At the HSE06 level, the O<sub>N</sub>–Ge<sub>Al</sub> pair in wurtzite AlN (space group P6<sub>3</sub>mc) (lowest-energy structure taken separately for each charge) (remark: not checked against measurements) shows a lowest principal value of the force dipole tensor at defect charge q = -2, Fermi level at the top of the valence band (positive when it dilates the crystal) of 9.4 eV, an intermediate principal double-force moment of the defect (elastic dipole, positive = expansive), charge -2, Fermi level at the top of the valence band of 18.8 eV and a highest elastic dipole principal value for the defect with charge -2, Fermi level at the top of the valence band (expansion positive) of 26.2 eV. At the r2SCAN level, an Ag<sub>i</sub> center in 4H-SiC (lowest-energy structure taken separately for each charge) (remark: not checked against measurements) shows a lowest principal value of the force dipole tensor at defect charge q = +1, Fermi level at the top of the valence band (positive when it dilates the crystal) of 22.4 eV, an intermediate principal double-force moment of the defect (elastic dipole, positive = expansive), charge +1, Fermi level at the top of the valence band of 29.4 eV and a highest elastic dipole principal value for the defect with charge +1, Fermi level at the top of the valence band (expansion positive) of 29.4 eV. According to r2SCAN, the In<sub>Si</sub>–Ga<sub>Si</sub> pair in c-Si (lowest-energy structure taken separately for each charge) has a minimum principal component of the elastic dipole tensor for q = 0 (positive = expansive) of -0.1 eV, an intermediate eigenvalue of the elastic dipole tensor in charge state 0 (positive for lattice expansion) of 13.7 eV and a largest eigenvalue of the defect force-dipole tensor at charge 0 (positive when the defect expands the lattice) of 13.7 eV. At the PBEsol level, interstitial W in monoclinic HfO2 (space group P21/c) (in the lowest form on its migration path) (remark: a rival form or path lies close; not checked against measurements) shows a lowest principal value of the force dipole tensor at defect charge q = +2, Fermi level at the top of the valence band (positive when it dilates the crystal) of 7.5 eV, an intermediate principal double-force moment of the defect (elastic dipole, positive = expansive), charge +2, Fermi level at the top of the valence band of 18.5 eV and a highest elastic dipole principal value for the defect with charge +2, Fermi level at the top of the valence band (expansion positive) of 22.2 eV. According to DD-r2SCAN, the Vac<sub>N</sub>–Si<sub>N</sub> pair in β-Si<sub>3</sub>N<sub>4</sub> (lowest-energy structure taken separately for each charge) (remark: the supercell may bias an open shell's anisotropy; not checked against measurements) has a lowest principal value of the force dipole tensor at defect charge q = +1, Fermi level at the top of the valence band (positive when it dilates the crystal) of 5.0 eV, an intermediate principal double-force moment of the defect (elastic dipole, positive = expansive), charge +1, Fermi level at the top of the valence band of 18.9 eV and a highest elastic dipole principal value for the defect with charge +1, Fermi level at the top of the valence band (expansion positive) of 26.6 eV. According to HSE06, the H<sub>i</sub>–C<sub>O</sub> pair in α-Al<sub>2</sub>O<sub>3</sub> (lowest-energy structure taken separately for each charge) (remark: not checked against measurements) has a lowest principal value of the force dipole tensor at defect charge q = +1, Fermi level at the top of the valence band (positive when it dilates the crystal) of 3.7 eV, an intermediate principal double-force moment of the defect (elastic dipole, positive = expansive), charge +1, Fermi level at the top of the valence band of 7.9 eV and a highest elastic dipole principal value for the defect with charge +1, Fermi level at the top of the valence band (expansion positive) of 23.3 eV. At the DD-r2SCAN level, a vacancy of O in bixbyite In2O3 (space group Ia-3) (in its lowest form at each charge) (remark: not checked against measurements) shows a lowest principal value of the force dipole tensor at defect charge q = +2, Fermi level at the top of the valence band (positive when it dilates the crystal) of 1.8 eV, an intermediate principal double-force moment of the defect (elastic dipole, positive = expansive), charge +2, Fermi level at the top of the valence band of 4.7 eV and a highest elastic dipole principal value for the defect with charge +2, Fermi level at the top of the valence band (expansion positive) of 6.4 eV. At the r2SCAN level, a Sb<sub>Ga</sub> center in hexagonal GaN (lowest-energy structure taken separately for each charge) (remark: not checked against measurements) shows a lowest principal value of the force dipole tensor at defect charge q = +1, Fermi level at the top of the valence band (positive when it dilates the crystal) of 13.4 eV, an intermediate principal double-force moment of the defect (elastic dipole, positive = expansive), charge +1, Fermi level at the top of the valence band of 14.8 eV and a highest elastic dipole principal value for the defect with charge +1, Fermi level at the top of the valence band (expansion positive) of 14.8 eV. According to HSE06, the O<sub>C</sub>–N<sub>C</sub> pair in diamond (C) (lowest-energy structure taken separately for each charge) has a lowest principal value of the force dipole tensor at defect charge q = +1, Fermi level at the top of the valence band (positive when it dilates the crystal) of -5.8 eV, an intermediate principal double-force moment of the defect (elastic dipole, positive = expansive), charge +1, Fermi level at the top of the valence band of -5.8 eV and a highest elastic dipole principal value for the defect with charge +1, Fermi level at the top of the valence band (expansion positive) of 27.8 eV. At the HSE06 level, the Vac<sub>O</sub>–Vac<sub>O</sub> pair in MgO (space group Fm-3m) (lowest-energy structure taken separately for each charge) (remark: the supercell may bias an open shell's anisotropy; not checked against measurements) shows a lowest principal value of the force dipole tensor at defect charge q = +1, Fermi level at the top of the valence band (positive when it dilates the crystal) of 3.8 eV, an intermediate principal double-force moment of the defect (elastic dipole, positive = expansive), charge +1, Fermi level at the top of the valence band of 4.8 eV and a highest elastic dipole principal value for the defect with charge +1, Fermi level at the top of the valence band (expansion positive) of 5.4 eV. At the DD-r2SCAN level, the N<sub>O</sub>–Li<sub>Ga</sub> pair in beta-Ga<sub>2</sub>O<sub>3</sub> (lowest-energy structure taken separately for each charge) (remark: not checked against measurements) shows a lowest principal value of the force dipole tensor at defect charge q = +3, Fermi level at the top of the valence band (positive when it dilates the crystal) of 7.2 eV, an intermediate principal double-force moment of the defect (elastic dipole, positive = expansive), charge +3, Fermi level at the top of the valence band of 8.4 eV and a highest elastic dipole principal value for the defect with charge +3, Fermi level at the top of the valence band (expansion positive) of 12.6 eV.